DFT results

## cubic BN (F-43m) doped with Ge on 6.25% of the N sites (5.3×10²¹ cm⁻³), periodic impurity array (q = 0), undoped r2SCAN latt. params., site sym. -43m, w/o SOC
HSE06 on r²SCAN geometries results
remark: not checked against measurements; another form is close in energy, and other methods may prefer it; its carriers are neither clearly free nor bound; the valence band edge is ill-defined
computed mean energy of the lowest majority-spin impurity band in the gap (above the valence band edge): 1.41 eV
computed bottom of the lowest majority-spin impurity band in the gap (above the valence band edge): 1.09 eV
computed top of the lowest majority-spin impurity band in the gap (above the valence band edge): 2.11 eV
filling of the lowest majority-spin impurity band in the gap: 100 %
share on Ge of the lowest majority-spin impurity band in the gap: 35 %
share on Ge's neighbors of the lowest majority-spin impurity band in the gap: 30 %

## ordered Hf₀.₅Zr₀.₅O₂ (Pc, monoclinic), Ta–Al defect pair (Ta_Hf–Al_Zr), polar orthorhombic phase, Hf and Zr in alternate (001) planes, charge +1, spin 1/2, about C1 symmetry, nucleus: Zr with 7 O at 2.04 to 2.48 Å, 2.48 Å from the atom with the most spin
hybrid DFT (HSE06) results
remark: hardly checked against measurements for such a metal; a lower, rearranged state exists; the isotropic part is numerically unsure by about 3 MHz; the isotropic part lacks core polarization
principal ⁹¹Zr hyperfine value (smallest in size): 5.08 MHz
principal ⁹¹Zr hyperfine value (middle in size): 5.84 MHz
principal ⁹¹Zr hyperfine value (largest in size): 5.99 MHz

## interfacial Cr in the Ru(0001)/β-Si₃N₄(0001) coincidence-lattice supercell, solute coverage 1 atom per 1.58 nm², 25:3 coincidence cell, 30° rotation, Si₃N₄ strained 2.6% and 2.6%
DFT (r2SCAN) results
remark: not checked against measurements; an idealized interface, with no sites tried inside the Si3N4
segregation energy from a substitutional site in bulk Ru (negative if bound) (most stable site): -0.62 eV

## O vacancy with added S near the amorphous SiO₂/amorphous InGaZnO₄ interface, z = 5.6 Å into amorphous SiO₂, with z = 0 at interface 1
DFT (r2SCAN) results
remark: one site in one model; a lower state of another sort isn't counted; not checked against measurements
passivation reaction energy (negative if exothermic) exchanging atoms with orthorhombic S8 (Fermi level at mid-gap of amorphous InGaZnO4): 0.90 eV
passivation reaction energy (negative if exothermic) from H2S, releasing H2 (Fermi level at mid-gap of amorphous InGaZnO4): 1.18 eV

## the reaction Sc(Me-amd)Cp2(g) + 15/8 SiH2Cl2(g) → ScSi(s) + 5/2 CpH(g) + 7/8 SiHCl3(g) + 3/2 HCN(g) + 17/8 H2(g) + 1/4 N2(g) + 9/8 HCl(g), Me-amd: N,N'-dimethylacetamidinate
r²SCAN+rVV10//rev-vdW-DF2 results
remark: this method missed its lab check, putting depositions too far uphill
electronic reaction energy: 7.43 eV
reaction free energy with each gas at 1 bar (200 °C): 3.28 eV
reaction free energy with each gas at 1 bar (300 °C): 2.54 eV
reaction free energy with each gas at 1 bar (400 °C): 1.80 eV

## bare RuO2(110), ordered monolayer of the thiol C8H18S (R-SH → RS* + H*, R = octyl, H* on a surface anion), 5.1 molecules per nm², 2 per cell
rev-vdW-DF2 results
remark: this kind of calculation missed its lab check; r2SCAN+rVV10's magnetism here may be an artefact; such changes were mostly too negative; a packing that reacted further is lower, so the layer may not last; without spin, though the layer may be magnetic
change in work function on coating: -2.16 eV

## O vacancy trapping two H in amorphous InGaZnO₄ prepared by cooling at 270 K/ps, averaged over sites
HSE06 (relaxed in HSE06) + transition-state theory with r²SCAN prefactors results
remark: a learned potential made the glass; not checked against measurements; in r2SCAN it would probably ionise first at some sites; a larger cell would probably lower r2SCAN's barrier at some sites
log10 of the lowest-barrier hop's rate per second (charge 0, from two H on metals to H2, at 100 °C): -7.7
log10 of the lowest-barrier hop's rate per second (charge 0, from two H on metals to H2, at 250 °C): -1.6
log10 of the lowest-barrier hop's rate per second (charge 0, from two H on metals to H2, at 400 °C): 1.8

## oxidative addition reaction PtCl₂(CO)₂ + GeH₄ → PtH(GeH₃)Cl₂(CO)₂ in the gas phase
r²SCAN-D4//ωB97X-D3(BJ) results
remark: the same calculation in ωB97M-V missed its lab check on transition metals' reaction enthalpies
reaction enthalpy at 298 K: 30.6 kJ/mol

## V solute atom at a CSL interface of Cu(111) and Ru(0001), Γ = 1/0.72 atoms/nm², 13:12 interface supercell, twisted by 16.1°, Ru lattice strained -2.7% and -2.7%
DFT (PBEsol) results
remark: the same calculation in r2SCAN missed its lab check; an idealized interface, with no sites tried inside the Ru; the conductor would break within itself first
Rice-Wang change in the work of separation per solute atom (negative if embrittling) (solute on the Cu fracture surface): 1.00 eV

## interstitial H near the interface of GeO2 on Ge(110), 4.8 Å into the amorphous GeO2 from interface 2, bonded to 1 O at charge +1, bonded to 1 O at charge -1
TASK results
remark: one site in one model; shallow levels aren't counted; its depth differs with its charge
stable charge across the gap of Ge: 1 e

## ZnO with 25% cation-site Ca doping in the layered-hexagonal (h-BN-type) phase, layers held planar, epitaxially strained to the (0001) plane of the wurtzite phase at +3% biaxial strain, single Zn₃₆Ca₁₂O₄₈ SQS
DFT (r2SCAN) results
remark: not checked against measurements
lattice constant a: 3.480 Å
lattice constant c: 4.687 Å

## hexagonal gallium(III) nitride, F–Ge defect pair (Fᵢ–Ge_Ga), charge +1, spin 1/2, about C1 symmetry, nucleus: Ge with 4 N at 1.89 to 1.91 Å, part of the defect, 4.11 Å from the atom with the most spin
r²SCAN on HSE06 geometries results
remark: this charge is never the stable one
quadrupole coupling eQVzz/h of ⁷³Ge: -12.7 MHz
net spin on the atom (in its Voronoi cell): 0.000 electrons

## H-terminated Ge(110) (one H per surface Ge atom), etch step (*Ge)(*GeH)2GeH + HBr(g) → (*GeH)2GeHBr + *GeH (HBr breaking the Ge-Ge back bond), supercell cross-section 1.36 nm²
r²SCAN+rVV10 results
remark: its k-points omit Γ, so the gap may be too wide
computed gap of the thin slab with its surface states (before the step): 2.13 eV
computed gap of the thin slab with its surface states (at the transition state): 1.32 eV
computed gap of the thin slab with its surface states (with the products adsorbed): 2.13 eV

## gas-phase addition MoO2(acac)2 + BH3 → MoH(O)(BH2O)(acac)2, acac: acetylacetonate
ωB97M-V//ωB97X-D3(BJ) results
Eckart tunneling factor at the highest transition state (100 °C): 1
Eckart tunneling factor at the highest transition state (200 °C): 1
Eckart tunneling factor at the highest transition state (300 °C): 1
Eckart tunneling factor at the highest transition state (400 °C): 1

## clean titanium (0001) surface, reaction Ti(NMe2)4 → Ti(NMe2)3* + NMe2* (dissociative adsorption), periodic surface cell, 1.19 nm²
r²SCAN+rVV10 results
remark: r2SCAN+rVV10's magnetism here may be an artefact
zero-point correction to the reaction energy (from the separated reactants to the product): -0.06 eV

## HfO₂ (monoclinic, (010) orientation) between TiN(001) electrode layers, N atom (bonded to 1 N at 1.40 Å and 4 Ti at 1.99 to 2.15 Å; 2.4 Å from the defect's centre; 0.4 Å into the electrode from the electrode's outer plane) at interstitial F (2.3 Å into the electrode from the electrode's outer plane) in a stack
LAK ΔSCF on r²SCAN geometries results
remark: atoms' shifts narrowly missed their lab check; one small model of the interface; the stack has a lower, rebuilt form; includes a wider rearrangement of the stack; atoms move off their sites
core-level N 1s binding-energy shift (relative to the same atom without the defect): 0.99 eV